First-principles data

[r²SCAN+rVV10] H-covered Ge(001)-2×1, strained by +1.5% in its plane, reaction H* + H* → H2(g) (recombinative desorption) at the two atoms of one dimer (Ge-H and Ge-H), 2.64 nm² cell: d(H–H) at the TS (bond formed) = 0.94 Å, transition-state interatomic distance of the Ge–H bond broken in the reaction, smaller of two values = 1.85 Å, R(Ge-H) in the transition-state geometry, longer of the two bonds broken = 1.98 Å, lower bound on the imaginary frequency of the transition state = 798 cm^-1
[r²SCAN+rVV10] otherwise H-saturated Si(001)(2×1), reaction SiH2* → Si* + H2(g) (elimination from an adsorbed fragment; the group's H leaves with one of its own H atoms) bridging neighbouring atoms of two dimers in one row (Si and Si), 2.36 nm² cell: d(H–H) at the TS (bond formed) = 1.05 Å, transition-state interatomic distance of the Si–H bond broken in the reaction, smaller of two values = 1.59 Å, R(Si-H) in the transition-state geometry, longer of the two bonds broken = 1.64 Å, lower bound on the imaginary frequency of the transition state = 908 cm^-1